gas-phase dissociation Sn(O2CH)⁺ → Sn + O2CH⁺ (rearranged) by ωB97M-V//ωB97X-D3(BJ) (remark: not checked against measurements; an atom's spin-orbit lowering may be too small) -> dissociation energy D_0 4.72 eV
the gas-phase dissociation Ru(allyl)I(CO)⁻ → Ru(allyl)(CO) + I⁻ by ωB97M-V//ωB97X-D3(BJ) (remark: not checked against measurements) -> dissociation energy D_0 1.77 eV
gas-phase dissociation As(vinyl)3⁺ → As(vinyl)2 + C2H3⁺ by ωB97M-V//ωB97X-D3(BJ) (remark: not checked against measurements) -> dissociation energy D_0 3.45 eV
gas-phase fragmentation of the MoI5⁻ anion to I⁻ and neutral MoI4 by ωB97M-V//ωB97X-D3(BJ) (remark: not checked against measurements; unsure, as CCSD(T) disagrees) -> dissociation energy D_0 1.88 eV
dissociation of WI⁺ into W and I⁺ in the gas phase by ωB97M-V//ωB97X-D3(BJ) (remark: not checked against measurements; includes a large, rough spin-orbit shift; a ground state's spin is unsure) -> dissociation energy D_0 5.55 eV
fragmentation of gas-phase TiCl(OH)⁺ to OH⁺ and neutral TiCl by ωB97M-V//ωB97X-D3(BJ) (remark: not checked against measurements) -> dissociation energy D_0 10.79 eV
Mo(C6H6)⁺ + C6H6 dissociation channel of isolated Mo(C6H6)2⁺ by ωB97M-V//ωB97X-D3(BJ) (remark: not checked against measurements) -> dissociation energy D_0 3.94 eV
the gas-phase dissociation Sn(OtBu)4⁺ (rearranged) → Sn(OtBu)3⁺ + OtBu by ωB97M-V//ωB97X-D3(BJ) (remark: not checked against measurements) -> dissociation energy D_0 1.99 eV
the gas-phase dissociation RhCp(cod)⁺ → RhCp⁺ + cod, cod: 1,5-cyclooctadiene by ωB97M-V//ωB97X-D3(BJ) (remark: not checked against measurements) -> dissociation energy D_0 3.44 eV
gas-phase dissociation CF3C≡CH⁻ → CF2CCH + F⁻, parent molecule: 3,3,3-trifluoropropyne by ωB97M-V//ωB97X-D3(BJ) (remark: not checked against measurements; the ion is at best metastable) -> dissociation energy D_0 1.50 eV
MnBr(CO)⁺ + CO dissociation channel of isolated MnBr(CO)2⁺ by ωB97M-V//ωB97X-D3(BJ) (remark: not checked against measurements) -> dissociation energy D_0 0.80 eV
gas-phase dissociation InMe2(NMe2)⁻ → InMe(NMe2)⁻ + CH3 by ωB97M-V//ωB97X-D3(BJ) (remark: not checked against measurements) -> dissociation energy D_0 1.46 eV
gas-phase dissociation ZnCl2(AsH3)⁺ (in loosely held pieces) → ZnCl(AsH3)⁺ + Cl by ωB97M-V//ωB97X-D3(BJ) (remark: not checked against measurements; DFT may falsely share the charge between the ion's pieces) -> dissociation energy D_0 1.34 eV
gas-phase dissociation GeCl2(NH3)⁻ (in loosely held pieces) → GeCl(NH3)⁻ (as loosely held pieces) + Cl by ωB97M-V//ωB97X-D3(BJ) (remark: not checked against measurements) -> dissociation energy D_0 4.30 eV
the gas-phase dissociation ZrCl3(NSi2H6)⁺ → ZrCl3 + NSi2H6⁺ (rearranged) by ωB97M-V//ωB97X-D3(BJ) (remark: not checked against measurements) -> dissociation energy D_0 0.82 eV
the gas-phase dissociation ZnCl(acac)⁺ → ZnCl + acac⁺ (rearranged), acac: acetylacetonato by ωB97M-V//ωB97X-D3(BJ) (remark: not checked against measurements) -> dissociation energy D_0 3.67 eV
I loss from CBrI⁺ to give CBr⁺ in the gas phase by ωB97M-V//ωB97X-D3(BJ) (remark: not checked against measurements) -> dissociation energy D_0 2.14 eV
reaction InH(OH)⁺(g) → In(OH)(g) + H⁺(g) by ωB97M-V//ωB97X-D3(BJ) (remark: not checked against measurements) -> dissociation energy D_0 7.27 eV
Cl loss from HfCl3⁺ to give HfCl2⁺ in the gas phase by ωB97M-V//ωB97X-D3(BJ) (remark: not checked against measurements) -> dissociation energy D_0 4.93 eV
gas-phase dissociation HfMe(NMe2)2⁺ → Hf(NMe2)2⁺ + CH3 by ωB97M-V//ωB97X-D3(BJ) (remark: not checked against measurements) -> dissociation energy D_0 3.24 eV
gas-phase dissociation MoMeCl4⁺ (rearranged) → MoCl4⁺ + CH3 by ωB97M-V//ωB97X-D3(BJ) (remark: not checked against measurements) -> dissociation energy D_0 1.92 eV
the gas-phase dissociation Ru(CO)3(N2)⁻ → Ru(CO)2(N2)⁻ + CO by ωB97M-V//ωB97X-D3(BJ) (remark: not checked against measurements) -> dissociation energy D_0 1.63 eV
gas-phase dissociation MnMe(CO)2⁻ → MnMe(CO)⁻ + CO by ωB97M-V//ωB97X-D3(BJ) (remark: not checked against measurements; spin-contaminated) -> dissociation energy D_0 0.96 eV
gas-phase reaction SiF3(OCH2CF3)⁻ → SiF3⁻ + OCH2CF3 by ωB97M-V//ωB97X-D3(BJ) (remark: not checked against measurements; the ion is at best metastable) -> dissociation energy D_0 2.61 eV
gas-phase dissociation AlCl2(hfac)⁺ → AlCl(hfac) + Cl⁺, hfac: hexafluoroacetylacetonato by ωB97M-V//ωB97X-D3(BJ) (remark: not checked against measurements) -> dissociation energy D_0 7.09 eV
the gas-phase dissociation BCl2(Me-amd)⁺ → BCl2⁺ + Me-amd, Me-amd: N,N'-dimethylacetamidinato by ωB97M-V//ωB97X-D3(BJ) (remark: not checked against measurements) -> dissociation energy D_0 4.28 eV
gas-phase fragmentation of the CoF2Cl⁻ anion to Cl⁻ and neutral CoF2 by ωB97M-V//ωB97X-D3(BJ) (remark: not checked against measurements) -> dissociation energy D_0 2.43 eV
NH2⁻ + ZnF fragmentation channel of gas-phase ZnF(NH2)⁻ by ωB97M-V//ωB97X-D3(BJ) (remark: not checked against measurements) -> dissociation energy D_0 3.09 eV
NH2⁻ + TiF2 fragmentation channel of gas-phase TiF2(NH2)⁻ by ωB97M-V//ωB97X-D3(BJ) (remark: not checked against measurements; a ground state's spin is unsure; spin-contaminated) -> dissociation energy D_0 3.93 eV
gas-phase dissociation 1,3-C4F6⁻ → CF2CFCFCF + F⁻, parent molecule: hexafluoro-1,3-butadiene by ωB97M-V//ωB97X-D3(BJ) (remark: not checked against measurements) -> dissociation energy D_0 2.49 eV
gas-phase dissociation MoCp2Me⁺ → MoCp2⁺ + CH3 by ωB97M-V//ωB97X-D3(BJ) (remark: not checked against measurements; a ground state's spin is unsure) -> dissociation energy D_0 1.80 eV
gas-phase reaction Sn(NH2)3⁻ → Sn(NH2)2⁻ + NH2 by ωB97M-V//ωB97X-D3(BJ) (remark: not checked against measurements) -> dissociation energy D_0 3.16 eV